compound & symmetry & case & method & remark & formation energy [eV] \\
\hline
trigonal tantalum niobium vanadium carbide TaNb3V2C3 & P3m1 & neutral vacant vanadium site (site 1 of 2), 36 atoms per supercell, pure elements as reference & MACE-MPA-0 (machine-learned potential) & - & 3.83 \\
tetragonal scandium platinum zinc silicide Sc2Pt4ZnSi3 & P-4m2 & neutral Pt self-interstitial, 30 atoms per supercell, pure elements as reference & hybrid DFT (HSE06) & doubtful: it includes the strain energy of another functional's geometry & 0.01 \\
tetragonal intermetallic VAu6Ag & P4/mmm & neutral Au-on-vanadium antisite, 32 atoms per supercell, pure elements as reference & DFT (PBEsol) & - & -0.29 \\
triclinic La5B2N4O2 & P-1 & neutral vacant B site, 26 atoms per supercell, pure elements as reference & DFT (r2SCAN) & - & 3.03 \\
LaZnGa3 & P-1 & neutral La-on-Zn antisite, 30-atom cell, from the pure elements & r²SCAN+SOC & doubtful: it includes the strain energy of another functional's geometry & 0.15 \\
orthorhombic titanium platinum nickel silicide Ti3Pt2NiSi3 & Imm2 & neutral Ti-on-Pt antisite, 36 atoms per supercell, pure elements as reference & r²SCAN+rVV10 & - & 4.87 \\
InAl3B2P6 & P1 & neutral P vacancy (site 1 of 6), 24-atom cell, from the pure elements & optB88-vdW & doubtful: it includes the strain energy of another functional's geometry & 3.44 \\
ScRh2PtB & P4/mmm & neutral Pt-on-Rh antisite, 30-atom cell, from the pure elements & DFT (r2SCAN) & - & 0.45 \\